crystal & theory & remark & decadic logarithm of the forward rate coefficient in s⁻¹ at 200 °C & decadic logarithm of the forward rate coefficient in s⁻¹ at 300 °C & decadic logarithm of the forward rate coefficient in s⁻¹ at 400 °C & log10 of the backward rate constant in site⁻¹ s⁻¹ at 300 °C and unit coverages \\
\hline
elementary step SiHCH3* + * → SiCH3* + H* on tetragonal WSi2(112) with Si termination & harmonic transition-state theory on rev-vdW-DF2 & this method missed its lab check on barriers; the barrier may be too low, as DFT didn't follow the whole path & 7.9 & 8.8 & 9.4 & 6.7 \\
the reaction AlHCl* → AlH* + Cl* on Ru(0001) & harmonic transition-state theory on r2SCAN+rVV10//rev-vdW-DF2 & the same calculation in rev-vdW-DF2 missed its lab check on barriers & 5.0 & 6.2 & 7.1 & 8.9 \\
dissociation of adsorbed SiHN(CH$_{3}$)$_{2}$ into SiN(CH$_{3}$)$_{2}$* and H* on Si-terminated Mo$_{5}$Si$_{3}$(110) & harmonic transition-state theory on optB88-vdW//rev-vdW-DF2 & the same calculation in rev-vdW-DF2 missed its lab check on barriers & 8.5 & 9.3 & 9.9 & 5.8 \\
elementary step Mo(CH$_{2}$CHCHCH$_{2}$)$_{2}$* + * → Mo(CH$_{2}$CHCHCH$_{2}$)* + CH$_{2}$CHCHCH$_{2}$* on Mo(110) & harmonic transition-state theory on RPBE//rev-vdW-DF2 & the barrier may be too low, as DFT didn't follow the whole path; the barrier may be far too high, as the path may not begin at the reactant's lowest pose & 3.1 & 4.8 & 6.0 & 3.4 \\